Computed values

In1 Lu1 Nb2 O8 (Cm) | r2SCAN+D3(BJ)-ATM | electron effective mass 1.47 m_e
Y2ScInN4 (Cmmm), -2% uniaxial strain along [010] | SevenNet-l3i5 (machine-learned potential) (remark: without LO-TO splitting) | maximum zone-center phonon frequency (no LO-TO splitting) 590 1/cm
delta′-dititanium nitride (I41/amd), +2% (001) biaxial strain | PET-OMat-S (machine-learned potential) | energy difference ΔE with respect to the unstrained lattice 13.57 meV atom⁻¹ | direction-averaged in-plane stress σ_ip (positive for tension) 7.970 GPa
F5 K1 Zr1 (Immm), (001) plane strained biaxially by -1.5%, remaining dimensions unchanged | r2SCAN | mean nearest-neighbour distance 2.079 Å | smallest first-neighbour distance of zirconium 1.973 Å | maximum first-shell bond length around zirconium 2.063 Å
H5 Ir1 Sr2 (I4mm) | PET-OMAD-S (machine-learned potential) | single-crystal elastic constant C44 27.02 GPa | Poisson's ratio (Voigt–Reuss–Hill average) 0.223 | polycrystalline P-wave velocity 3.826 km/s | transverse wave speed c_T in a polycrystalline solid 2.285 km/s | Debye temperature Θ_D from the average sound velocity 317.3 K
Al1 Y1 Zn2 (R-3m) | PET-MAD-S 1.6 (machine-learned potential) | cell volume per atom 19.4 A^3/atom
Hf3 O12 Sn1 Zn4 (P-1) | r2SCAN+D3(BJ) | electron effective mass 0.32 m_e
Ba3 In1 N3 (P63/m) | r2SCAN | electron effective mass 0.26 m_e
Pt2AgGa2 (P-3m1) | TM | calculated bandgap 0.00 eV
Ga2 S1 Te4 (C2/m) | HSE06+D3(BJ) | bulk modulus B 29 GPa
Al1 As1 Se1 Zn1 (R3m) | DSH | calculated bandgap 2.71 eV
Ni2 Sc3 Zn1 (P4/mmm) | PET-OMat-S (machine-learned potential) | cell volume per atom 16.8 A^3/atom
Ge1 Se3 Sn1 (R-3) | LDA | ΔE_f -0.15 eV atom⁻¹
Ge1 Hf1 O8 Sn2 (Cmm2) | r2SCAN | hole effective mass (harmonic mean over directions) 1.635 m_e
Cs1 S2 Sc1 (P63/mmc), -4.5% axial strain in the [1-100] direction | HISS | cell volume per atom 25.0 A^3/atom
C1 N2 Nb1 Ta2 (Pm) | MS-PBEl | cell volume per atom 11.7 A^3/atom